Calculated properties

formula, symmetry, case, theory, remark, result
Au2SiS3, Cc, -, evGW0@r2SCAN, -, computed E_gap 2.82 eV
KNa2Au3SbP, R3m, -, SOGGA, -, incompressibility 34 GPa
NaYSeTe, I212121, -1.6% biaxial strain in the (001) plane, HSE06, -, computed E_g^dir 3.351 eV
HfS2, Pbca, -, HSE06, -, computed E_g^dir 2.124 eV
HfZr2C, Cmmm, -, LDA, -, D(E) averaged from about 0.2 eV below to about 0.2 eV above E_F 0.600 states/eV per atom; Fermi velocity averaged over the Fermi surface 3.949 10⁵ m/s
NiZnGa, Imma, -, HSE06, -, volume 15.0 A^3/atom
Ba2CaWO6 (barium calcium tungsten oxide), C2/m, +2% uniaxial strain along [001], r²SCAN, -, wavenumber of the lowest-lying optical phonon at the Brillouin zone centre (negative if imaginary) 40.29 1/cm; one-third of the trace of the high-frequency dielectric tensor 4.167; mean long-wavelength refractive index 2.041
Y2In2GaN5, R-3m, -, MACE-MPA-0 (machine-learned potential), -, elastic stiffness constant C44 61.15 GPa; polycrystalline Poisson's ratio ν (Hill average) 0.327; longitudinal acoustic velocity (polycrystalline average) 5.763 km/s; polycrystalline transverse sound velocity 2.921 km/s; Debye temperature from elastic wave velocities 413.7 K
ordered Cd0.6Hg0.4S, I-4m2, -, HSE06, -, computed E_gap 1.38 eV
BeCd3Te4, I-42m, -, GW (G0W0 from HSE06), -, computed E_gap 2.37 eV
Ti4Ag, I4/mmm, -, r²SCAN, doubtful, electrical resistivity at 300 K 156.5 μΩ-cm
ordered Sn0.25Si0.25Ge0.5, P3m1, +1.5% uniaxial strain along [1-100], r²SCAN, without LO-TO splitting, ω_max(Γ) 387 1/cm